Computed values

We ran HSE06 hybrid DFT on P substituting for Al in wurtzite aluminum nitride (space group P6_3mc) (charge -3, spin 1/2, about C1 symmetry, nucleus: Al with 4 N at 1.82 to 1.89 Å, 3.13 Å from the atom with the most spin) (remark: this charge is never the stable one; the isotropic part lacks core polarization) and found that its principal ²⁷Al hyperfine coupling of smallest magnitude is 38.9 MHz, its ²⁷Al principal hyperfine constant Aii (middle in magnitude) is 39.1 MHz and its aluminum-27 A-tensor principal value with the largest magnitude is 46.8 MHz.